DFT results

[PBEsol] Li2HgSiSe2Te2 (No. 42): formation energy = -0.6 eV per atom
[rMS-RPBEl] CdIn2HfO6 (R3): formation energy = -1.9 eV per atom
[r2SCAN+rVV10] Cu2In (No. 15): formation energy = 0.0 eV per atom [lab value: Cu2In (η, P63/mmc): formation enthalpy -24 kJ/mol]
[HSE06] NbNiSn (P63/mmc) (remark: doubtful: it includes the strain energy of another functional's geometry): formation energy = -0.2 eV per atom
[r2SCAN] MgZnHg2SeTe3 (No. 25): formation energy = -0.5 eV per atom
[HSE06] Sc2Te (No. 186): formation energy = -0.7 eV per atom
[rMS-RPBEl] TaSbO5 (No. 129) (remark: doubtful: it includes the strain energy of another functional's geometry): formation energy = -1.7 eV per atom
[BEEF-vdW] Mg2Cd4S5Se (Pmm2): formation energy = -0.8 eV per atom
[MACE-MPA-0 (machine-learned potential)] Rb2In2PbSn (No. 99): formation energy = -0.2 eV per atom
[r2SCAN+D3(BJ)] Rb2TeO2F4 (No. 87): formation energy = -2.3 eV per atom
[HSE06] Ti6HfAl (No. 187): formation energy = -0.1 eV per atom
[MS-PBEl] Cs2SeN2 (R-3m): formation energy = -0.6 eV per atom
[r2SCAN+SOC] Ta2VMo2 (No. 166): formation energy = -0.1 eV per atom
[HSE06] HfWSe4 (No. 12) (remark: doubtful: it includes the strain energy of another functional's geometry): formation energy = -0.8 eV per atom
[HSE06] PdAu7 (Fm-3m): formation energy = -0.1 eV per atom
[r2SCAN+SOC] CuGaAl (No. 129): formation energy = -0.2 eV per atom